First-principles data

With G0W0@r²SCAN + r²SCAN relaxation energies, we obtain for a Ni interstitial defect in fluorite calcium fluoride (remark: a lower state may be missing; less sure for a partly filled d or f shell; the host's gap may be too narrow; not converged with the cell's size; not checked against measurements) a (+/0) CTL above the VBM of 8.91 eV.